Computed values

r2SCAN+rVV10 run on amorphous HfO₂ with 6.7×10¹⁴ OH/cm², reaction O-H* + HfCp(OMe)3 → O-Hf(C5H5)(OMe)2* + MeOH (HfCp(OMe)3 = (cyclopentadienyl)trimethoxohafnium) at a full inhibitor layer of butanethiol (bound by BuSH + OH* → C4H9S* + H2O; 3.3 per nm²), less one molecule per cell,, 1.19 nm² supercell (remark: one patch of a glass that a learned potential made) finished: Bader net atomic charge of the reacting H at the saddle point = 0.63 e, Bader net atomic charge of the reacting Hf at the saddle point = 2.57 e
transition-state theory on HSE06-D3(BJ)//r2SCAN+rVV10 run on Si₀.₅Ge₀.₅(100) with OH on each dimer's Si and H on its Ge, on alternate sides of the row, reaction Ru(tmm)(CO)3 → Ru(tmm)(CO)2* + CO (Ru(tmm)(CO)3 = tricarbonyl(trimethylenemethane)ruthenium) at a full inhibitor layer of (dimethylamino)trimethylsilane (bound by SiMe3(NMe2) + H* → SiC3H9* + C2H7N; 3.3 per nm²), less one molecule per cell,, supercell area 1.22 nm², p_gas = 10 Pa (remark: not checked against measurements; a spectator ligand has slipped on or left its metal; from a constrained structure, not a true saddle; one random arrangement of the alloy; the constraint may raise the top; the true top may be higher; with estimated vibrations) finished: Arrhenius activation energy of the reaction from the adsorbed state at 250 °C = 2.01 eV, log10 of the rate constant from the adsorbed state in s⁻¹ at 250 °C = -7.4, log10 of the reactive uptake coefficient at 250 °C = -20.3